At the HSE06 level, an O atom (bonded to 3 Hf at 2.00 to 2.10 Å; 5.9 Å into the amorphous HfO2 from the interface) in a stack of HfO2 on InAs(001) (In-term.) (remark: one small model of the interface) shows an IAO atomic charge of oxygen in the electronic ground state of -0.75 e. At the PBEsol at r²SCAN's lattice level, B on Si's site next to Cl on C's site in 4H-SiC (P63mc) (4H polytype, charge 0, C1 symmetry, atom: the defect's B, with 3 C as neighbours) shows a highest single-atom vibrational wavenumber with all other atoms frozen of 754 cm⁻¹. According to r²SCAN+rVV10, NbCl5 on the (101) face of low-cristobalite SiO2 bearing 4.9 single silanol groups per nm² (coverage 0.61 per nm², intact) has a surface preparation energy (distortion to the adsorption geometry) of 0.25 eV, an adsorbate strain energy (distortion/interaction analysis) of 0.36 eV, an interaction energy of the strained adsorbate and surface in the distortion/interaction analysis of -1.69 eV, a nonlocal dispersion contribution to the adsorption energy of -0.42 eV, a zero-point energy change upon adsorption (ΔZPE) of 0.02 eV and a highest adsorbate harmonic frequency of 424 cm⁻¹. According to r2SCAN, B2 AuMg (Pm-3m, no. 221) (remark: not checked against measurements) has a squared Drude plasma energy of 81.1 eV².